As4 Mg4 Rb1 Sc1 (#10), +2% (001) biaxial strain | DFT-PBEsol | calculated lowest direct bandgap: 0.493 eV
sinoite (Si$_{2}$N$_{2}$O), -1.2% (001) biaxial strain | DFT-PBEsol | calculated lowest direct bandgap: 5.114 eV